First-principles data

Within r2SCAN+rVV10, GaN:Mg,W (12.5 and 4.17 cat%, respectively), layered hexagonal structure with the layers fixed flat (stress-free, one quasi-random Ga40Mg6W2N48 cell) is found to have a mean q_B(Ga) of 1.69 e, a mean q_B(Mg) of 1.71 e, a mean q_B(W) of 2.52 e and a mean q_B(N) of -1.73 e.
zinc blende GaN with Ca on 25% of the cation sites and Sn on 25% of the cation sites (stress-free, one quasi-random Ga24Ca12Sn12N48 cell) was studied in r2SCAN+rVV10, where its mean q_B(Ga) equals 1.61 e, its mean q_B(Sn) equals 1.95 e, its mean q_B(Ca) equals 1.45 e and its mean q_B(N) equals -1.65 e.